Formula, Symmetry, Case, Theory, Result
orthorhombic Rb2CsOCl, Amm2, -, r²SCAN+rVV10, atomic volume 32.1 A^3/atom
tetragonal Ga2CoZr, I4mm, -, DFT (r2SCAN), mass per unit volume 7.94 g cm⁻³
orthorhombic Ru6Ti5Sb, Immm, 99Ru Mössbauer spectroscopy, DFT (r2SCAN), mean IS (vs. metallic Ru) -0.17 mm/s
rhombohedral IrTi2N, R-3m, -, DFT (r2SCAN), ΔE_f -1.34 eV/atom
hexagonal Al3ScC3, P6_3/mmc, -, DFT (r2SCAN), m_e* (∥ ab) 0.32 m_e; electron effective mass along c 0.81 m_e
ZrBi4, I-42m, -, r²SCAN+rVV10, ΔE_f -0.12 eV/atom
trigonal calcium metaniobate (CaNb2O6), P-31m, -, DFT (r2SCAN), stiffness matrix element C11 269 GPa; stiffness matrix element C12 142 GPa; stiffness matrix element C13 58.7 GPa; stiffness matrix element C33 109 GPa; stiffness matrix element C44 44.0 GPa; stiffness matrix element C15 14.6 GPa
rhombohedral PaLaCa2S6, R3, -, r²SCAN+rVV10, energy separation ΔE to the next valence band 0.01 eV